Simulation summary

Within HSEsol+SOC, the (11-20) surface of Sc2PBi in P63/mmc (5.7 Å film) is found to have a computed smallest direct gap of 0.174 eV.
Within HISS, the (100) face of In3N2P in #44 (7.4 Å thick film) is found to have a computed smallest direct gap of 1.948 eV.
The (010) face of indium tin molybdenum oxide In2SnMoO8 in #65 (10.4 Å thick film) was studied in PBEsol, where its computed smallest direct gap equals 0.970 eV.
A thin film exposing the (100) face of cesium bismuth fluoride CsBi2F7 (ca. 7 Å thick, in the ordered crystal's own setting) was studied in HSE06, where its computed smallest direct gap equals 5.080 eV.
Within HSE06, the (101) face of barium yttrium oxide Ba3Y2O6 in #139 (12.8 Å thick film) is found to have a computed smallest direct gap of 3.865 eV.
Within r2SCAN, the (010) face of γ-cesium lead iodide (9.5 Å thick film) is found to have a computed smallest direct gap of 3.178 eV.
The (100) surface of FrLiZnPo2 in I-4m2 (9.1 Å film) was studied in r2SCAN, where its computed smallest direct gap equals 1.224 eV.
Tl5F3Br2 in #12 was studied in HSE03+SOC, where its computed smallest direct gap equals 2.667 eV.
Within HSE06, the (100) face of TlSe-type In0.5Ga0.5Te (4.1 Å thick film) is found to have a computed smallest direct gap of 0.989 eV.
The (010) face of calcium bismuth oxide CaBi2O4 in #43 (6.0 Å thick film) was studied in HSE06, where its computed smallest direct gap equals 3.585 eV.
The (111) surface of Rb2PoBr6 in Fm-3m (12.5 Å film) was studied in TASK, where its computed smallest direct gap equals 3.769 eV.
The (100) surface of arsenopyrite-type RhP2 in P21/c (15.8 Å film) was studied in rev-vdW-DF2 (remark: doubtful: the gap is so narrow that the bands may be crossed or inverted), where its computed smallest direct gap equals 0.292 eV.
The (001) face of MgS (magnesium sulfide) in #136 (10.2 Å thick film) was studied in PBEsol, where its computed smallest direct gap equals 3.126 eV.
the lead tin sulfide Pb2SnS3 in #44 was studied in sX-LDA, where its computed smallest direct gap equals 0.207 eV.
The (100) face of orthorhombic GaLuO3 (11.0 Å thick film) was studied in r2SCAN+D4, where its computed smallest direct gap equals 3.156 eV.
Within HLE17, the strontium gold antimonide Sr2AuSb in #225 is found to have a computed smallest direct gap of 1.131 eV.
The (010) surface of Sc5AlN6 in Cmmm (19.8 Å film) was studied in vdW-DF3-opt2 (remark: doubtful: the gap is so narrow that the bands may be crossed or inverted), where its computed smallest direct gap equals 0.112 eV.
The (010) surface of InGa2Al2Sb5 in Cm (4.4 Å film) was studied in HSE06, where its computed smallest direct gap equals 1.950 eV.
Within HSE06, the (11-20) face of ordered Ga0.25Al0.75As0.75Sb0.25 in #156 (8.2 Å thick film) is found to have a computed smallest direct gap of 2.054 eV.
Within HSE06, the (11-20) face of calcium silver fluoride CaAgF3 in #161 (11.9 Å thick film) is found to have a computed smallest direct gap of 4.192 eV.
Within HISS+SOC, Ba4GeBr4 in #12 is found to have a computed smallest direct gap of 1.026 eV.
K3BP2 in C2/c was studied in HSE06, where its computed smallest direct gap equals 2.635 eV.
In experiments on bulk KNa2Sb (Fm-3m), the band gap is 1.0 eV. The (110) surface of KNa2Sb in Fm-3m (10.9 Å film) was studied in HISS, where its computed smallest direct gap equals 1.194 eV.
Within HISS, the (100) surface of orthorhombic LaYO3 in Pnma (9.1 Å film) is found to have a computed smallest direct gap of 4.937 eV.
ZrSSe in #10 was studied in HISS, where its computed smallest direct gap equals 1.718 eV and its hole mass (harmonic mean over directions) equals 0.319 m_e.
The (010) face of HgCd2SSe2 in #36 (11.0 Å thick film) was studied in HSE06, where its computed smallest direct gap equals 1.746 eV.
Within HISS, the (11-20) face of sodium lithium cobalt hydride Na2LiCoH6 in #164 (7.5 Å thick film) is found to have a computed smallest direct gap of 4.432 eV.
The (11-20) face of ordered Mg0.25Cd0.25Zn0.5Te in #160 (6.6 Å thick film) was studied in PBEsol, where its computed smallest direct gap equals 1.867 eV.
Within HSEsol, the (10-10) face of lithium yttrium arsenide Li3YAs2 in #164 (10.9 Å thick film) is found to have a computed smallest direct gap of 0.929 eV.
Within HISS, the (010) face of ordered Ga0.5Al0.5As0.5Sb0.5 in #25 (10.5 Å thick film) is found to have a computed smallest direct gap of 1.841 eV.
The (010) face of magnesium bismuth oxide MgBi2O4 in #12 (6.7 Å thick film) was studied in HSE06, where its computed smallest direct gap equals 3.394 eV.
Within HSE06, the (100) face of BaZnO2 (barium zincate) in #33 (6.3 Å thick film) is found to have a computed smallest direct gap of 3.219 eV.